Calculated properties

tetragonal Ti2NbSi2 (P4/mbm) (+3% strain applied along the [110] axis) was studied in DFT-r2SCAN, where its frequency of the lowest Γ-point optical mode (negative values denote imaginary frequencies) equals 122.7 1/cm. Cs2SrMg2S4 (C2/m) was studied in DFT-r2SCAN, where its frequency of the lowest Γ-point optical mode (negative values denote imaginary frequencies) equals 38.96 1/cm, its average high-frequency dielectric constant equals 3.627 and its directionally averaged long-wavelength refractive index equals 1.905.